DFT results

Within the study of doping limits (r²SCAN+rVV10, against HSE06's band edges), Sb2TeS2 (R3m) is found to have an n-type doping limit below the conduction band minimum of 0.513 eV and an E_pin(p-type) − E_VBM of 0.42 eV. AgBe35O36 (Cm, #8) was studied in r²SCAN, where its theoretical density equals 3.27 g/cm^3, its energy relative to competing phases equals 59 meV atom⁻¹ and its crystal binding energy relative to isolated atoms equals 6.15 eV/atom.